Computed values

| Crystal | Case | Theory | Remark | Result |
|---|---|---|---|---|
| clean (110) surface of tungsten | bis(ethylbenzene)molybdenum adsorbed on a full inhibitor layer of butanethiol (bound by BuSH → C4H9S* + ½ H2; 6.1 per nm²), 1.48 nm² supercell, gas pressure 10 Pa | transition-state theory on optB88-vdW//r2SCAN+rVV10 | not checked against measurements; a structure isn't fully relaxed; with estimated vibrations | log₁₀ of the equilibrium fractional surface coverage of the undissociated molecule at 250 °C, reactions excluded -8.0 |
| bare Mo(110) | MoF6 adsorbed on a full inhibitor layer of butanethiol (bound by BuSH → C4H9S* + ½ H2; 5.9 per nm²), 1.54 nm² cell, gas at 10 Pa | transition-state theory on rev-vdW-DF2//r2SCAN+rVV10 | not checked against measurements; each molecule is taken to wait as the bound ion; the adsorbed precursor is ionized, so this holds only at about one per cell; with estimated vibrations | log₁₀ of the equilibrium fractional surface coverage of the undissociated molecule at 400 °C, reactions excluded -2.7 |
| amorphous Al2O3 with 7.2 OH per 100 Å² of surface | reaction O-H* + MoO2(acac)2 → O-MoO2(acac)* + Hacac (MoO2(acac)2 = bis(acetylacetonato)dioxomolybdenum) at a full inhibitor layer of acetic acid (bound by AcOH + OH* → C2H3O2* + H2O; 5.4 per nm²), less one molecule per cell,, 1.11 nm² supercell, gas pressure 10 Pa | transition-state theory on rev-vdW-DF2//r2SCAN+rVV10 | not checked against measurements; one patch of a glass that a learned potential made; the inhibitors move aside, over an unknown barrier; the reference layer relaxed to a lower form; the slab has a lower form; with estimated vibrations | log10 of the site-normalised net rate (s⁻¹) at 150 °C, parallel reactions not considered -24.5; log10 of the site-normalised net rate (s⁻¹) at 250 °C, parallel reactions not considered -20.7; log10 of the site-normalised net rate (s⁻¹) at 350 °C, parallel reactions not considered -18.1 |
| hydroxylated rutile SnO2(110) surface, terminal OH density 4.7 nm⁻² and bridging OH density 4.7 nm⁻² | reaction O-H* + Ru(dmbd)(CO)3 → O-Ru(CO)3(dmbd·H)* (Ru(dmbd)(CO)3 = tricarbonyl(2,3-dimethylbutadiene)ruthenium), 1.29 nm² of surface per supercell | rev-vdW-DF2//r2SCAN+rVV10 | not checked against measurements; other bonds change too; sensitive to the slab's thickness | energy of the adsorbed products relative to the separated reactants -0.19 eV |